First-principles data

Crystal  Symmetry  Case  Theory  Negative of the reaction energy for H₂O uptake [eV per molecule]  First-step H₂O uptake by mass [%]
CsAcHgTe₃  Cmcm  species: H2O, start: crystal  r2SCAN meta-GGA  0.76  1.9